Simulation summary

## Cs2BaW2O8 (cesium barium tungsten oxide) (R-3m)
HSE results
calculated energy band gap: 6.51 eV

## Ba2LaOsO6 (C2/m)
r²SCAN results
calculated energy band gap: 0.94 eV

## AgAuP3 (silver gold phosphide) (C2/m)
HSE results
calculated energy band gap: 0.68 eV

## dithallium telluride (Tl2Te) (R-3m)
HSE results
calculated energy band gap: 0.00 eV

## Rb2Na4(O2)3 (P-6m2)
HSE results
calculated energy band gap: 3.24 eV

## intermetallic LaGdAu2 (Fm-3m)
r²SCAN results
calculated energy band gap: 0.00 eV

## 2H-gallium(III) arsenide
r2SCAN+rVV10 results
calculated energy band gap: 1.03 eV
experimental value: GaAs (phase not stated): band gap = 1.4 eV (cesiated surface)

## Cs2AgMnF6 (cesium silver manganese fluoride) (I4/mmm)
r²SCAN results
calculated energy band gap: 0.78 eV

## Na3ReO5 (sodium rhenium oxide) (P3_121)
HSE results
calculated energy band gap: 4.09 eV

## Co2ZnAl4 (C2/m)
r²SCAN results
calculated energy band gap: 0.00 eV

## BaSrPtH6 (Pcca)
DD-r2SCANH with spin-orbit coupling results
calculated energy band gap: 2.54 eV

## Cu3BrCl2 (Cmc21)
HSE results
calculated energy band gap: 2.42 eV